| compound | system | theory | remark | stable charge state q for EF anywhere in the In0.5Ga0.5As band gap [e] |
|---|---|---|---|---|
| As dangling bond (backed by one As, one Ga and one In) with O in place of the As near the interface of Al2O3 on As-terminated In0.5Ga0.5As(001) | 1.3 Å from interface 2 on the In0.5Ga0.5As side, bottom As-terminated In0.5Ga0.5As(001) surface in contact with Al2O3 | DFT (r2SCAN) | one site in one model; shallow levels aren't counted; the defect moves or rebonds away from this site | -1 |